Simulation summary

We ran scalar-relativistic r2SCAN on an isolated neutral Ar–Te atom pair (lowest state found, repulsive part of V(R), classical collision of moving Te with stationary Ar, lab-frame projectile energy) (remark: not checked against measurements) and found that its Sn(E = 419 eV) is 728 eV Å², its Sn(E = 1258 eV) is 1290 eV Å², its Sn(E = 4194 eV) is 2160 eV Å² and its Sn(E = 12582 eV) is 3140 eV Å².

We ran scalar-relativistic r2SCAN on an isolated pair of neutral Xe and Ta atoms (lowest electronic state found, classical scattering by the repulsive part of the potential, Xe striking Ta at rest, by laboratory energy) (remark: not checked against measurements) and found that its Sn(E = 173 eV) is 505 eV Å², its Sn(E = 518 eV) is 957 eV Å², its Sn(E = 1726 eV) is 1790 eV Å² and its Sn(E = 5177 eV) is 3020 eV Å².

We ran scalar-relativistic r2SCAN on an isolated neutral Mg–S atom pair (lowest state found, repulsive part of V(R), classical collision of moving S with stationary Mg, lab-frame projectile energy) (remark: not checked against measurements) and found that its Sn(E = 232 eV) is 304 eV Å², its Sn(E = 696 eV) is 487 eV Å², its Sn(E = 2319 eV) is 755 eV Å² and its Sn(E = 6957 eV) is 897 eV Å².

We ran scalar-relativistic r2SCAN on an isolated neutral Cd–La atom pair (lowest state found, repulsive part of V(R), classical collision of moving Cd with stationary La, lab-frame projectile energy) (remark: not checked against measurements) and found that its Sn(E = 181 eV) is 500 eV Å², its Sn(E = 543 eV) is 959 eV Å², its Sn(E = 1809 eV) is 1840 eV Å² and its Sn(E = 5428 eV) is 2980 eV Å².

When an isolated neutral Li–Ni atom pair (lowest state found, repulsive part of V(R), classical collision of moving Ni with stationary Li, lab-frame projectile energy) is calculated with scalar-relativistic r2SCAN (remark: not checked against measurements), the Sn(E = 946 eV) is 253 eV Å², the Sn(E = 2837 eV) is 391 eV Å², the Sn(E = 9457 eV) is 538 eV Å² and the Sn(E = 28372 eV) is 625 eV Å².

When an isolated pair of neutral Ru and Au atoms (lowest electronic state found, classical scattering by the repulsive part of the potential, Ru striking Au at rest, by laboratory energy) is calculated with scalar-relativistic r2SCAN (remark: not checked against measurements), the Sn(E = 151 eV) is 353 eV Å², the Sn(E = 454 eV) is 700 eV Å², the Sn(E = 1513 eV) is 1380 eV Å² and the Sn(E = 4539 eV) is 2350 eV Å².

We ran scalar-relativistic r2SCAN on an isolated pair of neutral V and Pd atoms (lowest electronic state found, classical scattering by the repulsive part of the potential, V striking Pd at rest, by laboratory energy) (remark: not checked against measurements) and found that its Sn(E = 148 eV) is 245 eV Å², its Sn(E = 444 eV) is 470 eV Å², its Sn(E = 1479 eV) is 885 eV Å² and its Sn(E = 4436 eV) is 1380 eV Å².

We ran scalar-relativistic r2SCAN on an isolated pair of neutral In and Sn atoms (lowest electronic state found, classical scattering by the repulsive part of the potential, In striking Sn at rest, by laboratory energy) (remark: not checked against measurements) and found that its Sn(E = 197 eV) is 535 eV Å², its Sn(E = 590 eV) is 1060 eV Å², its Sn(E = 1967 eV) is 1990 eV Å² and its Sn(E = 5902 eV) is 3240 eV Å².